DFT (r2SCAN) gives calcium lanthanum rhodium germanide (CaLaRhGe2) [#12] an imaginary part of the dielectric constant due to interband transitions at 3 eV of 11 and an imaginary part of the dielectric constant due to interband transitions at 5 eV of 7.6.
DFT (r2SCAN) gives Ta4Nb5Rh [P4/mmm] a DOS(EF) (with SOC) of 1.11 per eV per atom and a spin-orbit-corrected cohesive energy E_coh of 6.81 eV atom⁻¹.
r2SCAN+rVV10 predicts that Cs2Sr2SbP [P4mm] has a principal EFG component Vzz at the Sr site of -4.85 ×10²¹ V/m², a ηQ(Sr) of 0.65, a Sr quadrupolar coupling magnitude of 35.8 MHz, a highest NQR transition frequency for Sr of 5.75 MHz, a principal EFG component Vzz at the Sb site of 5.79 ×10²¹ V/m² and a ηQ(Sb) of 0.00.
DFT (r2SCAN) predicts that intermetallic Zr3Al2 [#136] has an atomic volume of 20.5 Å3/atom.